Calculated properties

| crystal | system | theory | remark | out-of-plane IR intensity per cell [km/mol] |
|---|---|---|---|---|
| otherwise H-covered Si(001)-2×1 | band of the symmetric Ge-H stretch of GeH3 bonded to Si (2 modes per cell) at the reacting site after the step Ge2H6(g) → GeH3* + GeH3* (at the two atoms of one dimer (bare Si and bare Si)), 2.4 nm² cell | rev-vdW-DF2 | not checked against measurements; the product may have lower forms | 58 |
| α-cristobalite SiO2(101) with 4.9 single silanols per nm² | band of the symmetric C-H stretch of CH3 bonded to O (3 modes per cell) at the reacting site after the step O-H* + Hf(OMe)4 → O-Hf(OMe)3* + MeOH, 1.6 nm² cell | r²SCAN+rVV10 | not checked against measurements; the product may have lower forms | 98 |